## Ru migration along the Σ9 (221)[1-10] symmetrical tilt grain boundary in fcc Ir
DFT (r2SCAN) results
remark: this method missed its lab check; not relaxed in its magnetic state
activation energy difference relative to bulk diffusion, along the easiest direction: -1.43 eV
effective boundary activation energy with segregation, Q_gb + E_seg, minus the bulk activation energy (lowest-Q direction): -1.48 eV